{"compound": "LaRuSi2", "space_group": "P2_1/m", "method": "r2SCAN", "interband part of Im ε(ω) at a photon energy of 0.5 eV": 35, "interband part of Im ε(ω) at a photon energy of 0.75 eV": 27, "interband part of Im ε(ω) at a photon energy of 1 eV": 17, "interband part of Im ε(ω) at a photon energy of 1.25 eV": 18, "interband part of Im ε(ω) at a photon energy of 1.5 eV": 18, "interband part of Im ε(ω) at a photon energy of 2 eV": 16}
{"compound": "EuTl3", "space_group": "Pm-3m", "method": "r2SCAN", "interband part of Im ε(ω) at a photon energy of 0.5 eV": 103, "interband part of Im ε(ω) at a photon energy of 0.75 eV": 78, "interband part of Im ε(ω) at a photon energy of 1 eV": 46, "interband part of Im ε(ω) at a photon energy of 1.25 eV": 30, "interband part of Im ε(ω) at a photon energy of 1.5 eV": 20, "interband part of Im ε(ω) at a photon energy of 2 eV": 11}
{"compound": "ScMg2Au2", "space_group": "Pmmn", "method": "r2SCAN", "interband part of Im ε(ω) at a photon energy of 0.5 eV": 80, "interband part of Im ε(ω) at a photon energy of 0.75 eV": 48, "interband part of Im ε(ω) at a photon energy of 1 eV": 32, "interband part of Im ε(ω) at a photon energy of 1.25 eV": 24, "interband part of Im ε(ω) at a photon energy of 1.5 eV": 19, "interband part of Im ε(ω) at a photon energy of 2 eV": 14}
{"compound": "Y4Pt2Ga5", "space_group": "P2/m", "method": "r2SCAN", "interband part of Im ε(ω) at a photon energy of 0.5 eV": 96, "interband part of Im ε(ω) at a photon energy of 0.75 eV": 58, "interband part of Im ε(ω) at a photon energy of 1 eV": 37, "interband part of Im ε(ω) at a photon energy of 1.25 eV": 30, "interband part of Im ε(ω) at a photon energy of 1.5 eV": 23, "interband part of Im ε(ω) at a photon energy of 2 eV": 15}
{"compound": "La3Ni2Cu2Ge2Si2", "space_group": "Immm", "method": "r2SCAN", "interband part of Im ε(ω) at a photon energy of 3 eV": 11, "interband part of Im ε(ω) at a photon energy of 5 eV": 8.8}
{"compound": "SrCaGaSn", "space_group": "Amm2", "method": "r2SCAN", "interband part of Im ε(ω) at a photon energy of 3 eV": 12, "interband part of Im ε(ω) at a photon energy of 5 eV": 5.6}
{"compound": "ZrNiRh2", "space_group": "P4/mmm", "method": "r2SCAN", "interband part of Im ε(ω) at a photon energy of 3 eV": 26, "interband part of Im ε(ω) at a photon energy of 5 eV": 9.5}
{"compound": "Ti3Mn2Al", "space_group": "P4/mmm", "method": "r2SCAN", "interband part of Im ε(ω) at a photon energy of 3 eV": 25, "interband part of Im ε(ω) at a photon energy of 5 eV": 8.3}
{"compound": "Ba4Ag3Zn", "space_group": "Pmm2", "method": "r2SCAN", "interband part of Im ε(ω) at a photon energy of 3 eV": 5.1, "interband part of Im ε(ω) at a photon energy of 5 eV": 3.0}
{"compound": "ScCr6Si6", "space_group": "P6/mmm", "method": "r2SCAN", "interband part of Im ε(ω) at a photon energy of 0.5 eV": 55, "interband part of Im ε(ω) at a photon energy of 0.75 eV": 42, "interband part of Im ε(ω) at a photon energy of 1 eV": 40, "interband part of Im ε(ω) at a photon energy of 1.25 eV": 23, "interband part of Im ε(ω) at a photon energy of 1.5 eV": 20, "interband part of Im ε(ω) at a photon energy of 2 eV": 18}
{"compound": "CoPt3", "space_group": "C2/m", "method": "r2SCAN", "interband part of Im ε(ω) at a photon energy of 0.5 eV": 115, "interband part of Im ε(ω) at a photon energy of 0.75 eV": 69, "interband part of Im ε(ω) at a photon energy of 1 eV": 59, "interband part of Im ε(ω) at a photon energy of 1.25 eV": 48, "interband part of Im ε(ω) at a photon energy of 1.5 eV": 36, "interband part of Im ε(ω) at a photon energy of 2 eV": 24}
{"compound": "BiSb", "space_group": "R-3m", "method": "r²SCAN+rVV10", "interband part of Im ε(ω) at a photon energy of 3 eV": 10, "interband part of Im ε(ω) at a photon energy of 5 eV": 3.6}